Calculated properties

monoclinic C12H12N2O2 (No. 15)
functional: r²SCAN+rVV10 shifted to the HSE06 gap
E_onset (direct absorption, α = 1/μm): 3.68 eV
calculated absorption onset relative to the band gap: 0.05 eV
E_onset (direct absorption, α = 10/μm): 3.71 eV
direct contribution to the absorption coefficient at 589 nm: 0.00 per μm
limiting efficiency of a 0.5-micrometre-thick solar cell based on the direct absorption spectrum: 0.6 %